Relaxed structures from a DFT study of the gas-phase ligand exchange WO2Cl2 + Al(C2H5)3 → WO2(C2H5)Cl + Al(C2H5)2Cl

They can include metastable forms and fragments. Learned potentials proposed many of the starting structures.

The products' complex (1 Al, 6 C, 2 Cl, 15 H, 2 O and 1 W atoms, singlet), relaxed in ωB97X-D3(BJ):
27
pbc="F F F"
W -1.638 0.358 0.569
Cl 0.531 1.4 -0.602
Cl -1.757 2.437 1.49
O -0.398 -0.81 1.041
O -3.054 -0.3 1.193
Al 1.352 -0.427 0.516
C 1.915 -1.774 -0.778
H 2.899 -1.485 -1.191
H 2.1 -2.715 -0.227
C 0.922 -2.026 -1.921
H 1.252 -2.826 -2.605
H -0.07 -2.322 -1.539
H 0.777 -1.12 -2.532
C -2.206 0.087 -1.434
H -2.884 -0.774 -1.516
H -1.332 -0.073 -2.075
C -2.925 1.407 -1.765
H -3.366 1.351 -2.773
H -3.751 1.621 -1.067
H -2.234 2.264 -1.756
C 2.345 0.204 2.07
H 2.664 -0.671 2.666
H 3.284 0.678 1.728
C 1.556 1.183 2.952
H 2.129 1.522 3.832
H 0.628 0.725 3.336
H 1.26 2.084 2.391

The reactants' complex (1 Al, 6 C, 2 Cl, 15 H, 2 O and 1 W atoms, singlet), relaxed in ωB97X-D3(BJ):
27
pbc="F F F"
W 0.978 1.863 -1.268
Cl 0.945 3.498 0.3
Cl -0.504 1.556 -2.958
O 2.205 2.516 -2.218
O 1.726 0.395 -0.682
Al 0.331 -0.483 0.286
C -0.04 -2.111 -0.739
H 0.793 -2.796 -0.488
H -0.94 -2.612 -0.336
C -0.148 -1.99 -2.266
H -0.237 -2.971 -2.764
H 0.737 -1.493 -2.699
H -1.025 -1.397 -2.569
C 0.866 -0.584 2.167
H 1.601 -1.405 2.263
H -0.002 -0.909 2.772
C 1.452 0.71 2.75
H 0.722 1.536 2.727
H 1.774 0.599 3.8
H 2.333 1.05 2.179
C -1.043 1.086 0.094
H -1.036 1.382 1.158
H -1.193 2.069 -0.397
C -2.322 0.284 -0.218
H -3.233 0.858 0.015
H -2.365 -0.006 -1.278
H -2.374 -0.648 0.369
